First-principles data

With HSE06, we obtain for monoclinic Cd2Zn2Hg2S3Se3 in Cm (remark: doubtful: it includes the strain energy of another functional's geometry) a Cd2Hg4S3Se3–Cd2Zn4S3Se3 mixing energy (Cm endmembers as reference) of 11.29 meV atom⁻¹.